First-principles data

DFT-PBEsol predicts that the (010) face of TiSiO$_4$ (space group Cmmm) (12.7 Å film) has an ionization energy of 7.64 eV.
Measurements on Li3Sb (α, Na3As type, P63/mmc) find an ionisation energy of 3.9 eV (photoemissive threshold). DFT-PBE predicts that the (11$\bar{2}$0) face of Li$_3$Sb (space group P6$_3$/mmc) (11.4 Å film) has an ionization energy of 3.96 eV.
In the lab, SnO2 (P42/mnm) shows an ionisation energy of 8.6 eV. DFT-PBEsol gives the (0001) face of SnO$_2$ (space group P3$_2$21) (10.4 Å film) an ionization energy of 7.38 eV.
DFT-PBEsol gives a sheet of Mo2NbReS8 an ionization energy of 5.93 eV.
HSE06@PBE predicts that the (11$\bar{2}$0) face of BaHgO$_2$ (space group R$\bar{3}$m) (8.4 Å film) has an ionization energy of 5.43 eV.
HSE06@PBE gives the (010) face of RbTlTe (space group Pnma) (5.1 Å film) an ionization energy of 3.17 eV.
DFT-PBEsol predicts that a (11-20) film of K2PtC2 (about 10 Å thick (on the ordered crystal's own axes), with Na for the outermost K) has an ionization energy of 3.27 eV.
hybrid DFT (HSE06) predicts that the (100) surface of AgO4I (space group I-42m) (5.2 Å film) has an ionization energy of 7.98 eV.